Calculations on the gas-phase ion-pair formation e⁻ + Sn(allyl) → Sn⁺ + allyl⁻ + e⁻ with r²SCAN-D4//ωB97X-D3(BJ) (remark: not checked against measurements) yield a thermochemical onset at 0 K of 8.92 eV.
Calculations on Si at an interstitial site (Siᵢ) in InAl₇N₈ (Cm, No. 8) (an ordered alloy) with r²SCAN (remark: the guest may have taken a host atom's site) yield a net atomic charge of Si from Bader analysis, defect charge state +4 of 3.13 e.
Calculations on gas-phase fragmentation of the SeO₂F⁻ anion to SeO₂⁻ and atomic fluorine with ωB97M-V//ωB97X-D3(BJ) (remark: not checked against measurements) yield a ΔE_diss(0 K) of 4.27 eV.
With HSE, we obtain for W on S's site in free-standing monolayer WS2 (2H) under 2% biaxial compression (remark: the same atoms are lower as another defect; not checked against measurements) a formation energy in the neutral charge state (chemical potentials from bcc W and α-S) of 6.66 eV, a defect formation energy in the neutral charge state, W-rich limit of 5.31 eV and a defect formation energy in the neutral charge state, S-rich limit of 9.36 eV.
With optB88-vdW//r²SCAN+rVV10, we obtain for MoO2Cl2 adsorbed on a full inhibitor layer of 1,3-diisopropylimidazol-2-ylidene (bound by IiPr + H* → C9H17N2*; 0.7 per nm²) on amorphous SiO2 with 4.1 OH per nm² (1.45 nm² cell) (remark: not checked against measurements; one patch of a glass that a learned potential made; the slab has a lower form) an E_ads of the molecule (negative = bound) of -1.51 eV.
Calculations on an antiparallel bilayer of MoSe2 sliding from AbA BaB to AbA CbC stacking (sites lettered from the bottom, anions in capitals) with DFT-LDA (remark: not checked against measurements) yield a lattice constant (fixed at the monolayer value) of 3.244 angstrom, an activation barrier E_a for lateral sliding from the AbA BaB stacking order of 37.47 meV per unit cell, an interlayer sliding barrier per unit area starting from the AbA BaB configuration of 4.111 meV Å⁻², an interlayer sliding barrier starting from AbA CbC stacking of 3.00 meV per unit cell and a peak shear stress between the layers on leaving the AbA BaB registry of 825 MPa.
Calculations on the reaction AsH3(g) + H* → AsH2* + H2(g) (exchange with a surface group; the two bonds swap partners) at a surface Ge atom next to Ge on hydrogen-passivated silicon (001) surface with 2×1 periodicity (2.36 nm² cell) with transition-state theory on ωB97M-V//r²SCAN+rVV10 with a CCSD(T) cluster correction (remark: not checked against measurements) yield a log10(rate/s⁻¹) per free site from the gas at 1 Torr, 400 °C of -12.4, a log10(rate/s⁻¹) per free site from the gas at 1 Torr, 600 °C of -8.7, a log10(rate/s⁻¹) per free site from the gas at 1 Torr, 800 °C of -6.4, a log10(rate/s⁻¹) per free site from the gas at 1 Torr, 1000 °C of -4.8 and a base-10 logarithm of the rate constant (s⁻¹) at 400 °C, with the adsorbed state as the initial state of -4.5.
With r²SCAN+rVV10, we obtain for the reaction In (adatom) + Si (top layer) → In (top layer) + Si (adatom) (incorporation of an adatom) on clean Si(001)-2x1 with its in-plane lattice constant changed by −3.0% (2.22 nm² cell) a mean In-host bond distance (In in the surface layer) of 2.58 angstrom.
Calculations on a substitutional Co dopant (Co(Nb)) in Nb (niobium) (Im3̄m, No. 229) with RPBE on r²SCAN geometries (remark: not checked against measurements) yield a solution energy of Co relative to bulk Co of -0.03 eV.
With rev-vdW-DF2//r²SCAN+rVV10, we obtain for the reaction O-H* + HfI4 → O-HfI3* + HI on amorphous HfO₂ surface with an OH density of 6.7 nm⁻² (1.19 nm² cell) (remark: r2SCAN+rVV10 missed its lab check on barriers; one patch of a glass that a learned potential made) a ΔE‡ (from the adsorbed state) of 0.67 eV and an apparent activation energy relative to the separated reactants of -1.73 eV.
Calculations on the Al–Cl bond cleavage AlCl* → Al* + Cl* on the Al/Sc-terminated (111) face of Al₃Sc with harmonic transition-state theory on optB88-vdW//rev-vdW-DF2 (remark: the same calculation in rev-vdW-DF2 missed its lab check on barriers) yield a log10 of the forward rate coefficient in s⁻¹ at 200 °C of 10.5, a log10 of the forward rate coefficient in s⁻¹ at 300 °C of 10.8, a log10 of the forward rate coefficient in s⁻¹ at 400 °C of 11.1, a base-10 logarithm of the per-site reverse rate constant in s⁻¹ at 300 °C and unit coverages of 10.3 and a log10 of the reaction probability per incident gas molecule at 300 °C of 0.0.
With r²SCAN+rVV10, we obtain for the reaction C3H7Cl2Si* + H2 → C3H8Cl2Si + H* at a full inhibitor layer of trichloro(propyl)silane (bound by Si(nPr)Cl3 + H* → SiC3H7Cl2* + HCl; 2.6 per nm²) on amorphous Si₃N₄ surface with 4.3 NH₂ nm⁻² and 4.3 NH nm⁻² (1.16 nm² cell) (remark: this method missed its lab check on layers' densities and losses; a higher saddle may lie on the way; its edge-sharing tetrahedra may be unusually reactive; one patch of a glass that a learned potential made; the slab has a lower form) a ΔE‡ (from the adsorbed state) of 2.02 eV and an apparent activation energy relative to the separated reactants of 1.96 eV.